DFT (PBEsol) run on imiterite (Ag2HgS2) in P21/c, (010) surface, 15.7 Å film finished: E_vac − E_VBM = 5.4 eV
rev-vdW-DF2 run on InGaSe2 in P3m1, sheet, 2 layers finished: E_vac − E_VBM = 5.9 eV
hybrid DFT (HSE06) run on LaH2Cl, neutral La vacancy in a sheet, 72-atom cell (remark: doubtful: the cell's symmetry or starting geometry may have kept it from a lower structure) finished: E_vac − E_VBM = 5.5 eV
HISS+SOC run on Ba2HgPSb(100) surface in No. 11, 7.6 Å slab finished: E_vac − E_VBM = 3.4 eV
BEEF-vdW run on BaTa2O6 in P-31m, (11-20) surface, 8.0 Å film finished: E_vac − E_VBM = 7.7 eV
DFT (r2SCAN) run on Ga3Al2N2P3(010) surface in No. 8, 3.6 Å slab finished: E_vac − E_VBM = 6.0 eV
DFT (PBEsol) run on Ca3SnSe4 in P4/mmm, (110) surface, 5.9 Å film finished: E_vac − E_VBM = 4.2 eV
vdW-DF-cx run on CrAlSe3 in No. 36, sheet, 1 ML finished: E_vac − E_VBM = 5.8 eV
DFT (PBEsol) run on BaHfS3(10-10) surface in No. 167, 4.1 Å slab finished: E_vac − E_VBM = 6.2 eV
DFT (r2SCAN) run on Sb2OS2 in Cmc21, (100) surface, 5.8 Å film (remark: doubtful: the cells may differ in a second way, such as a distortion that only some of them made, so their differences needn't come from the stated change) finished: E_vac − E_VBM = 5.3 eV
r²SCAN+D3(BJ)-ATM run on HfZrS2Se2, sheet finished: E_vac − E_VBM = 6.2 eV
LAK run on MoTe2 in No. 187, sheet, thickness of 4 layers finished: E_vac − E_VBM = 4.9 eV [experimental value: MoTe2 (P63/mmc): ionisation energy = 4.9 eV ((0001) face, photoemission)]
TASK run on Mg2GeSe4(101) surface in No. 121, 5.2 Å slab finished: E_vac − E_VBM = 6.7 eV
vdW-DF-cx run on FeWO4Cl in No. 129, sheet, 1 ML (remark: not the ground state) finished: E_vac − E_VBM = 7.3 eV
mTASK run on AsSeCl in No. 156, sheet, 1 ML (remark: doubtful) finished: E_vac − E_VBM = 5.7 eV
DFT (PBEsol) run on Ga5AlN3Sb3 in Cm, (010) surface, 5.6 Å film finished: E_vac − E_VBM = 5.0 eV
DFT-LDA run on Ca2GaGeAs(010) surface in No. 11, 4.1 Å slab finished: E_vac − E_VBM = 3.1 eV
DFT (r2SCAN) run on Rb2K2BeAs2(11-20) surface in No. 166, 14.2 Å slab finished: E_vac − E_VBM = 2.7 eV
hybrid DFT (HSE06) run on KGdPdO3(100) surface in No. 12, 18.8 Å slab finished: E_vac − E_VBM = 4.2 eV
r²SCAN+rVV10 run on CsPbAs in R3m, (010) surface, 6.5 Å film finished: E_vac − E_VBM = 3.2 eV
HSEsol run on AlSCl, sheet (remark: doubtful) finished: E_vac − E_VBM = 8.8 eV
r²SCAN+D3(BJ)-ATM run on CsRhSe2(11-20) surface in No. 164, 7.7 Å slab finished: E_vac − E_VBM = 3.2 eV
OFR2 run on SnS in No. 36, sheet, thickness of 3 layers finished: E_vac − E_VBM = 4.6 eV [experimental value: SnS (Pnma): ionisation energy = 4.71 eV (single crystal, 300 K, XPS)]
TASK run on MgZn2P2(11-20) surface in No. 164, 5.9 Å slab finished: E_vac − E_VBM = 5.0 eV
DFT-LDA run on VNICl3 in No. 2, sheet, thickness of 2 layers finished: E_vac − E_VBM = 6.7 eV
rVV10 run on SrCaI4 in No. 10, sheet, thickness of 2 layers finished: E_vac − E_VBM = 6.7 eV
HISS run on CuV2F12, sheet finished: E_vac − E_VBM = 11.6 eV
DFT (r2SCAN) run on NaLi2AsO4(110) surface in No. 31, 8.4 Å slab finished: E_vac − E_VBM = 5.7 eV
r²SCAN+rVV10 run on Sr2ZnPAs in P21/m, (100) surface, 14.1 Å film finished: E_vac − E_VBM = 3.2 eV
HSE06+D3 run on Sb2Te3 in No. 164, sheet, 1 ML finished: E_vac − E_VBM = 5.2 eV
DFT (PBEsol) run on BaVAsO6(11-20) surface in No. 149, 7.5 Å slab finished: E_vac − E_VBM = 7.1 eV
N12-SX run on Li2RaGeSe4 in I-42m, (100) surface, 3.5 Å film finished: E_vac − E_VBM = 5.9 eV